Calculated properties

1. CH<sub>3</sub>OH* dissociation to CH<sub>2</sub>OH* and H* on the Ir(111) surface at a Cp precoverage of 1.9 nm⁻², supercell area of 1.61 nm²: rev-vdW-DF2 (remark: not checked against measurements; the layer has a lower arrangement that the search missed) surface reaction energy ΔE, each adsorbate in its own cell -0.23 eV